DFT results

## PtGe2 (platinum digermanide) (Pnnm, no. 58), (010) slab, 9.3 Å film
PBEsol results
DOS near E_F (about ±0.2 eV): 0.591 states/eV per atom

## 1T-titanium diselenide
LDA (VWN) results
DOS near E_F (about ±0.2 eV): 0.327 states/eV per atom
average electron speed at the Fermi level: 4.248 10⁵ m/s

## CoZnAsBr (R3m), (11-20) surface, 7.0 Å film
PBEsol results
remark: doubtful
DOS near E_F (about ±0.2 eV): 0.469 states/eV per atom

## ZrTaCN (R3m), (11-20) surface, 6.4 Å film
PBE results
DOS near E_F (about ±0.2 eV): 0.435 states/eV per atom

## ZrV2N3 (P-3m1, no. 164), (10-10) slab, 10.4 Å film
PBEsol results
DOS near E_F (about ±0.2 eV): 0.607 states/eV per atom

## LaGa2, (10-11) film, about 9 Å thick
PBEsol results
DOS near E_F (about ±0.2 eV): 0.681 states/eV per atom

## MoRuN2 (Pnnm, no. 58), (100) slab, 7.4 Å film
LDA results
DOS near E_F (about ±0.2 eV): 0.545 states/eV per atom

## C3Si5 (R3m, no. 160)
r2SCAN results
DOS near E_F (about ±0.2 eV): 0.174 states/eV per atom

## TiGeSi (Fdd2)
LDA results
DOS near E_F (about ±0.2 eV): 0.357 states/eV per atom

## TaVO4 (Cmmm)
PBE results
DOS near E_F (about ±0.2 eV): 0.517 states/eV per atom
spin polarization near the Fermi level: 94.60 %
maximum local spin moment: 1.755 Bohr magnetons

## Ta3V2C5 (Immm, no. 71)
PBEsol results
DOS near E_F (about ±0.2 eV): 0.436 states/eV per atom

## Ta2NbCo9 (P-3m1), (0001) surface, 12.6 Å film
PBE results
DOS near E_F (about ±0.2 eV): 1.379 states/eV per atom

## RuIr (P4/mmm), (110) surface, 11.4 Å film
PBEsol results
DOS near E_F (about ±0.2 eV): 1.182 states/eV per atom

## Cu (copper), (110) film, about 8 Å thick, with Ni for the outermost Cu
PBEsol results
remark: doubtful
DOS near E_F (about ±0.2 eV): 1.096 states/eV per atom

## IrRh2 (P-3m1, no. 164), (11-20) slab, 5.4 Å film
PBE results
DOS near E_F (about ±0.2 eV): 2.114 states/eV per atom

## LiTiO2 (I41/amd), (001) surface, 6.3 Å film
LDA results
DOS near E_F (about ±0.2 eV): 0.286 states/eV per atom

## HfNbSe4 (P2/m), sheet, 2 layers
LDA (VWN) results
remark: doubtful
DOS near E_F (about ±0.2 eV): 0.464 states/eV per atom

## PdNiGe2 (Pmn21, no. 31), (100) slab, 3.5 Å film
PBEsol results
DOS near E_F (about ±0.2 eV): 0.601 states/eV per atom

## NiAg3, (111) film, about 9 Å thick, with Pt for the outermost Ag
LDA (VWN) results
DOS near E_F (about ±0.2 eV): 1.248 states/eV per atom
spin polarization near the Fermi level: -55.62 %
maximum local spin moment: 0.506 Bohr magnetons

## AuGa, (001) film, about 10 Å thick, with Sn for the outermost Ga
revPBE results
remark: doubtful
DOS near E_F (about ±0.2 eV): 0.351 states/eV per atom

## TiPdSi2 (P21/m), (010) surface, 3.5 Å film
PBEsol results
DOS near E_F (about ±0.2 eV): 0.784 states/eV per atom

## NbWS2Se2 (Cm, no. 8), sheet, 2 layers
PBEsol results
DOS near E_F (about ±0.2 eV): 0.537 states/eV per atom

## WGeSi (C2/m, no. 12), (001) slab, 6.0 Å film
PBE results
DOS near E_F (about ±0.2 eV): 0.637 states/eV per atom

## LaTh3Zn2 (Fmm2), (110) surface, 7.3 Å film
r2SCAN+SOC results
DOS near E_F (about ±0.2 eV): 1.053 states/eV per atom

## B2 PtAl (Pm-3m, no. 221), (110) slab, 4.3 Å film
PBE results
DOS near E_F (about ±0.2 eV): 0.539 states/eV per atom

## HfZrCN (P3m1, no. 156), (11-20) slab, 4.8 Å film
PBE results
DOS near E_F (about ±0.2 eV): 0.593 states/eV per atom

## ordered Hf0.75Zr0.25N (R-3m, no. 166), (11-20) slab, 6.4 Å film
PBEsol results
DOS near E_F (about ±0.2 eV): 0.436 states/eV per atom

## rock-salt hafnium carbide, (001) slab, 6.9 Å film
PBEsol results
DOS near E_F (about ±0.2 eV): 0.167 states/eV per atom

## YTaSe6 (Pm, no. 6), sheet, 2 layers
r2SCAN results
DOS near E_F (about ±0.2 eV): 0.226 states/eV per atom

## CoZnOS (P3m1, no. 156)
LDA results
DOS near E_F (about ±0.2 eV): 0.829 states/eV per atom
average electron speed at the Fermi level: 1.339 10⁵ m/s
spin polarization near the Fermi level: -86.37 %
maximum local spin moment: 2.407 Bohr magnetons

## MnP (manganese phosphide), (001) film, about 9 Å thick, with Te for the outermost P
PBEsol results
DOS near E_F (about ±0.2 eV): 0.638 states/eV per atom
spin polarization near the Fermi level: -46.74 %
maximum local spin moment: 2.385 Bohr magnetons

## CoNiCu (I4mm)
r2SCAN results
DOS near E_F (about ±0.2 eV): 0.680 states/eV per atom
average electron speed at the Fermi level: 3.941 10⁵ m/s
spin polarization near the Fermi level: -61.17 %
maximum local spin moment: 1.958 Bohr magnetons